According to BEEF-vdW on rev-vdW-DF2 geometries, an ordered monolayer of the thiol C12H26S (R-SH → RS* + H*, R = dodecyl, H* on a surface anion) on uncoated beta-Ga2O3(010) (remark: not checked against measurements; the uncoated surface has a lower, rebuilt form; a small difference, which magnifies errors; at one density or more, includes a rearrangement of the surface) has a differential reaction energy per molecule from 2.91 to 4.37 molecules/nm² (negative = favorable) of -1.7 eV.
At the HSE06 on r2SCAN geometries level, an O atom (bonded to 3 In and 1 Zn; 2.73 Å from the defect) at an O vacancy holding one H (charge -1; as H on metal; the missing O was bonded to 3 In; nearest metals In at 1.8 Å, In at 2.1 Å, In at 2.7 Å, In at 3.5 Å and In at 3.6 Å) in amorphous InZnO_x (In/Zn = 2/1) (remark: such values missed their lab check; a learned potential made the glass; it may ionize in a larger cell; metals trap two of the electrons, and in HSE06 such forms are almost never as stable as charge +1) shows a ¹⁷O quadrupolar coupling constant C_Q of -2.30 MHz.
According to transition-state theory on RPBE with r2SCAN+rVV10's prefactor, one Ni adatom at the triangular-microfaceted B step of the Ir(111) surface (remark: the same calculation in r2SCAN+rVV10 missed its lab check on barriers) has a step-edge diffusion hop rate per path along the lower side of the step at 25 °C of 1000 s⁻¹, a step-edge diffusion hop rate per path along the lower side of the step at 100 °C of 72000 s⁻¹, a step-edge diffusion hop rate per path along the lower side of the step at 250 °C of 9.1e+06 s⁻¹ and a step-edge diffusion hop rate per path along the lower side of the step at 400 °C of 1.3e+08 s⁻¹.
At the RPBE ΔSCF on r2SCAN+rVV10 geometries level, a Si atom (in C4H10NSi; bonded to N, and to 3 Rh of the surface) of reacted SiH3(NEt2) (split into C4H10NSi (on Rh) and 3 × H (on Rh)) on bare Rh(111) slab (surface concentration Γ = 1.01 nm⁻²) (remark: its lab check passed, but had no case like this; other products may be lower) shows a Si 2p3/2 core-level binding energy relative to EF (calibrated against one experimental peak) of 99.40 eV.
At the LDA level, a SnS-type PbSnSSe monolayer with Sn and S on top and Pb and Se on the bottom (coherent polarization reversal at fixed lattice) (remark: not checked against measurements) shows an E_barrier (polarization switching) of 15.55 meV per 4-atom cell.
According to PBEsol on r2SCAN geometries, a substitutional Ga impurity at the Zr site in zirconium disilicide (Cmcm) (remark: not checked against measurements) has a solution energy of Ga relative to bulk Ga and bulk Zr of 4.36 eV.
According to HISS, an N-decorated As vacancy near the Al2O3 interface on the As-terminated In0.5Ga0.5As(001) surface (d = 1.1 Å into In0.5Ga0.5As, interface 1: upper As-term. In0.5Ga0.5As(001)/Al2O3) (remark: one site in one model; not checked against measurements) has a nitrogen binding energy (positive when bound, relative to the free atom) for a charge-conserving reaction at q = 0 of 5.59 eV, a binding energy with respect to free atomic nitrogen (positive if favorable) for a Fermi level at the In0.5Ga0.5As valence band edge of 3.66 eV, a binding energy relative to an isolated N atom with the Fermi level at midgap of In0.5Ga0.5As (positive = bound) of 4.86 eV and a binding energy relative to an isolated N atom with the Fermi level at the conduction band minimum of In0.5Ga0.5As (positive = bound) of 5.28 eV.
According to RPBE//r2SCAN+rVV10, the ligand transfer F* + CCl4 → Cl* + CFCl3, which hands Cl to a top Si atom (originally bonded to 3 O and 1 F) on am-SiO2 with 4.1 F per nm² of surface (1.45 nm² supercell) (remark: r2SCAN+rVV10 missed its lab check on barriers; a higher saddle may lie on the way; one patch of a glass that a learned potential made; the saddle covers only part of the step; the saddle may be that of another motion; the surface is metastable, as it has a lower form) has an activation energy Ea, referenced to the adsorbed state of 2.41 eV, a transition state energy with respect to the separated reactants of 2.81 eV, a reverse barrier from the adsorbed products of 1.02 eV and an overall barrier including desorption (largest rise from any state to a later one) of 2.81 eV.
At the harmonic transition-state theory on rev-vdW-DF2 level, the reaction Si3H8* → SiH3SiH2SiH2* + H* on Co/Si-terminated CoSi(100) precovered with 1.9 (EtCp) per nm² (1.56 nm² cell) (remark: this method missed its lab check on clean surfaces' barriers; it may split as it lands; the barrier may be too low, as DFT didn't follow the whole path) shows a log10(k1/s⁻¹), forward step, T = 200 °C of 9.0, a log10(k1/s⁻¹), forward step, T = 300 °C of 9.8 and a log10(k1/s⁻¹), forward step, T = 400 °C of 10.4.
At the harmonic transition-state theory on optB88-vdW//rev-vdW-DF2 level, SiH2I2(ads) → SiHI2(ads) + H(ads) on TaSi2(10-12) (Si termination, F precoverage 15.7 nm⁻²) (supercell area of 1.53 nm²) (remark: the same calculation in rev-vdW-DF2 missed its lab check on clean surfaces' barriers; the layer has a lower arrangement that the search missed; the surface itself rearranges; the layer rearranges into a lower form than its reference; the search may have missed a lower arrangement of the layer; may include a further rebuilding of the surface) shows a log10 γ (reaction probability per gas-phase collision with the surface, no blocking by the layer, 300 °C) of -9.0.
At the HSE06 level, a substitutional Ca impurity at the Ga site neighboring a substitutional Mg impurity at the Ga site in wurtzite gallium(III) nitride (P63mc) (charge -1, spin 1/2, about Cs symmetry, nucleus: Mg with 4 N at 2.01 to 2.09 Å, part of the defect, 2.09 Å from the atom with the most spin) shows an e²qQ/h for ²⁵Mg of 10.8 MHz, an EFG asymmetry (Vxx − Vyy)/Vzz of 0.14, a N↑ − N↓ in the atom's Voronoi cell of 0.000 electrons, an integrated s spin density inside the atomic PAW sphere of -0.001 electrons, a p-orbital spin population in the atom's PAW sphere of -0.001 electrons and an integrated d spin density inside the atomic PAW sphere of 0.001 electrons.
At the LC-ωPBE-D3(BJ)/SMD//B3LYP-D4 level, water-induced Hf–O bond scission in aqueous HfF3-OHf(OH)3 (a molecular model of HfO2) (hydrolytic cleavage in neat water with 3 additional explicit waters) (remark: this method missed its lab check; the metal has fewer neighbors than in many solids, so may react far more easily than its film; the metal may hold too few waters; ωB97M-V's barriers on metals are below measured ones; forms with a further bridge, which can be much lower, were left out) shows a Gibbs free energy barrier at 25 °C (largest rise from the reactants or any preceding minimum) of 65.6 kJ mol⁻¹ and a log10 of the pseudo-first-order Eyring rate constant per bond in s⁻¹ at 25 °C in pure water of 1.3.
According to r2SCAN, Al on Sn's site next to Al on Sn's site in rutile SnO2 (P42/mnm) (in its lowest form at each charge) (remark: the supercell may bias an open shell's anisotropy; not checked against measurements) has a strain derivative of the defect formation energy, dE_f/dε, for biaxial tension in the (001) plane, q = -1, EF at the VBM of 161 meV/% and a slope of defect formation energy vs. tensile strain, uniaxial stress along [100], charge -1, Fermi level at the valence band edge of 32 meV/%.
At the HSE06 level, Tc on Zr's site in monoclinic ZrO2 (P21/c) (net spin 2 μB at charge +1 and 3 μB at charge 0) (remark: the host also self-traps holes; such energies were too low in their lab check) shows a vertical photoluminescence energy for hole capture at charge 0 of 0.65 eV and an optical ionization energy (vertical) for hole detrapping from charge +1 of 3.52 eV.
At the ωB97X-D3(BJ) level, the gas-phase ligand exchange Co(tmeda)Cl2 + SiH2I2 → Co(tmeda)ClI + SiH2ClI (tmeda: tetramethylethylenediamine) shows a new Co–I bond length in the first product of 2.53 Å, a Mayer bond order (MBO) of the newly formed Co–I bond in the first product of 0.91, a charge on Co in the first product from Hirshfeld population analysis of 0.23 e, a length of the new silicon–chlorine bond in the second reaction product of 2.04 Å, a MBO(Si–Cl) for the new bond in the second product of 1.18 and a Si Hirshfeld charge (product 2) of 0.30 e.
According to rev-vdW-DF2, Nb in place of one W atom 1.5 Å below the W(100) surface has a signed vertical distance of Nb above the clean slab's top atoms of -1.44 Å, an off-center displacement of Nb of 0.03 Å, a distance between Nb and the closest W atom of 2.54 Å, a Bader charge on Nb of 0.66 e and a maximum host-atom displacement Δr_max of 0.07 Å.
At the HSE06 on r2SCAN geometries level, an In atom (bonded to 5 O; 3.75 Å from the defect) at an O vacancy holding one H (charge +1; as H on metal; the missing O was bonded to 4 In; nearest metals In at 2.0 Å, In at 2.1 Å, In at 2.2 Å, In at 2.9 Å and In at 3.5 Å) in amorphous form of In2O3 (remark: such values missed their lab check, which had only other elements; a learned potential made the glass) shows a C_Q (e²qQ/h) of ¹¹⁵In of 115 MHz.
According to G0W0@ωB97X-D3(BJ)//ωB97X-D3(BJ), gaseous GaMe(NMe2)2 (name: bis(dimethylamido)(methyl)gallium) (remark: not checked against measurements) has a vertical ionization energy from occupied level 2 (counted from the HOMO, degenerate levels as one) of 8.6 eV, a vertical ionization energy from occupied level 3 (counted from the HOMO, degenerate levels as one) of 10.5 eV, a vertical ionization energy from occupied level 4 (counted from the HOMO, degenerate levels as one) of 11.1 eV, a vertical ionization energy from occupied level 5 (counted from the HOMO, degenerate levels as one) of 12.7 eV, a vertical ionization energy from occupied level 6 (counted from the HOMO, degenerate levels as one) of 13.0 eV and a vertical ionization energy from occupied level 7 (counted from the HOMO, degenerate levels as one) of 13.5 eV.
According to r2SCAN with a full core hole, an O atom (neighbours Ga at 2.01 Å (which has 5 O), In at 2.11 Å (5 O), In at 2.17 Å (6 O); 2.05 Å from the defect) at an O vacancy (charge +2; the missing O was bonded to 3 In and 1 Ga; nearest metals In at 2.0 Å, In at 2.2 Å, Ga at 2.8 Å, In at 2.8 Å and In at 3.5 Å) in a-InGaZnO4 (cooling rate 270 K/ps) (remark: such values missed their lab check; a learned potential made the glass; the structure isn't a minimum in HSE06; includes a lasting rearrangement of the glass) has an O K-edge onset energy relative to that of the same atom in the defect-free cell of -0.69 eV and an O K-edge XAS spectral centroid relative to that of the same atom in the absence of the defect of -0.16 eV.
According to rev-vdW-DF2 on r2SCAN+rVV10 geometries, the reaction Si-CH3 + HBr → Si-Br + CH4 of one molecule with one Si-CH3 bond in Si30C10O55H30 model of organosilicate glass (SiCOH) with a methyl-to-silicon ratio of 1:3 (one representative site, d(Si–C) = 1.83 Å, attacked Si bound to 3 O + 1 C, leaving C to 3 H + 1 Si, ∠Si–C–X = 109°, 111°, 112°) (remark: barely checked against measurements; the glass is a bond-switching model; probably about 0.2 eV too low, to judge by coupled cluster on molecules) has a TS energy (relative to the isolated molecule and bare glass) of 1.71 eV and an E_act with respect to the molecule's most favorable state next to the bond of 1.90 eV.
At the r2SCAN ΔSCF level, Cl on S's site next to Ti on Mo's site in 2H-MoS2 (P63/mmc) (2H polytype, at the measured lattice, charge -1, atom: Mo with 5 S at 2.38 to 2.40 Å and 1 Cl at 2.47 Å, 2.5 Å from the defect) (remark: such values missed their lab check, which had only other elements) shows a Mo 3d binding energy shift with respect to the pristine bulk of -0.40 eV, an initial-state contribution to the Mo 3d core-level shift relative to the perfect crystal of -0.36 eV and a final-state term of the Mo 3d CLS (referenced to the defect-free bulk) of -0.04 eV.
According to r2SCAN+rVV10, a shorted capacitor of polar (Pca21) Hf0.5Zr0.5O2 (001) on Ti-ended TiN(111) and under Mo(110) (8 cation planes thick, ordered alloy, rock-salt TiN and bcc Mo strained to fit the film, abrupt single-domain model, polarization counted from cubic fluorite, polarized toward the top interface) (remark: not checked against measurements) has a fraction of the bulk out-of-plane polarization retained at the center of the film of 110 %.
According to LAK on r2SCAN geometries, an O atom (bonded to 1 In and 3 Ga; 2.74 Å from the defect) at an O vacancy holding one H (charge +1; as H on metal; the missing O was bonded to 1 In and 2 Ga; nearest metals Ga at 1.9 Å, Ga at 2.5 Å, In at 2.6 Å, In at 2.9 Å and Ga at 3.6 Å) in amorphous InGaO_x (In/Ga = 2/1) (remark: such values missed their lab check; a learned potential made the glass) has a ¹⁷O quadrupolar coupling constant C_Q of 1.87 MHz.
At the DD-r2SCAN level, a substitutional C impurity at the O site neighboring a substitutional Ga impurity at the Hf site in ordered Hf0.5Zr0.5O2 (Pc) (ordered alloy, lowest-energy configuration for each charge state) (remark: not checked against measurements) shows a lowest eigenvalue of the elastic dipole tensor in charge state +1, with the Fermi level at the VBM (positive for lattice expansion) of -2.7 eV, an intermediate principal component of the defect elastic dipole in charge state +1, Fermi energy at the valence-band maximum, positive for a defect that expands the host of 4.9 eV and a largest principal value of the elastic dipole tensor in charge state +1 with the Fermi level at the VBM (positive for lattice expansion) of 10.0 eV.